- ordered Cd₀.₅Zn₀.₅Te (I4̄2d): a model fitted to full electron-phonon transport (PBEsol, on bands fitted to HSE06's, with spin-orbit coupling) highest direction-averaged hole power factor (PF), modeled by a fit to full matrix elements 16 μW/(cm K²)
- ordered WTe₀.₅Se₀.₇₅S₀.₇₅ (R3m), carriers: holes: a model fitted to full electron-phonon transport (PBEsol, on bands fitted to HSE06's, with spin-orbit coupling) highest direction-averaged hole power factor (PF), modeled by a fit to full matrix elements 21 μW/(cm K²)
- ZnBe₃Se₄ (P4̄3m): a model fitted to full electron-phonon transport (PBEsol, on bands fitted to HSE06's, with spin-orbit coupling) highest direction-averaged hole power factor (PF), modeled by a fit to full matrix elements 14 μW/(cm K²)
- GaVO₄ (Cmcm), carriers: holes: a model fitted to full electron-phonon transport (PBEsol, on bands fitted to HSE06's) highest direction-averaged hole power factor (PF), modeled by a fit to full matrix elements 4.1 μW/(cm K²)
- WSeS (P6̄m2), carriers: holes: a model fitted to full electron-phonon transport (PBEsol, on bands fitted to HSE06's) highest direction-averaged hole power factor (PF), modeled by a fit to full matrix elements 41 μW/(cm K²)
- GaSe (P6̄m2): a model fitted to full electron-phonon transport (PBEsol, on bands fitted to HSE06's, with spin-orbit coupling) highest direction-averaged hole power factor (PF), modeled by a fit to full matrix elements 7.1 μW/(cm K²)
- ordered Cd₀.₇₅Zn₀.₂₅Te (I4̄2m): a model fitted to full electron-phonon transport (PBEsol, on bands fitted to HSE06's, with spin-orbit coupling) highest direction-averaged hole power factor (PF), modeled by a fit to full matrix elements 17 μW/(cm K²), n-type PF_max (averaged over directions, model fitted to full electron-phonon matrix elements) 9.9 μW/(cm K²)
- ordered W₀.₅Mo₀.₅TeSe (P6̄m2), carriers: holes: a model fitted to full electron-phonon transport (PBEsol, on bands fitted to HSE06's, with spin-orbit coupling) highest direction-averaged hole power factor (PF), modeled by a fit to full matrix elements 19 μW/(cm K²)
- 2H-SiC (P6₃mc): a model fitted to full electron-phonon transport (PBEsol, on bands fitted to HSE06's, with spin-orbit coupling) highest direction-averaged hole power factor (PF), modeled by a fit to full matrix elements 41 μW/(cm K²)
- LiTaRhIn (F4̄3m), carriers: holes: a model fitted to full electron-phonon transport (PBEsol, on bands fitted to HSE06's, with spin-orbit coupling) highest direction-averaged hole power factor (PF), modeled by a fit to full matrix elements 33 μW/(cm K²)
- chalcopyrite CuAlTe₂: a model fitted to full electron-phonon transport (PBEsol, on bands fitted to HSE06's, with spin-orbit coupling) highest direction-averaged hole power factor (PF), modeled by a fit to full matrix elements 22 μW/(cm K²)
- SiP (P4₂/m), carriers: holes: a model fitted to full electron-phonon transport (PBEsol, on bands fitted to HSE06's) highest direction-averaged hole power factor (PF), modeled by a fit to full matrix elements 4.9 μW/(cm K²)